{"compound": "N adatom on Ir(100)", "method": "DFT (PBEsol)", "remark": "the same calculation in r2SCAN+rVV10 missed its lab check on barriers", "hopping barrier along the easiest diffusion direction [eV]": 0.282}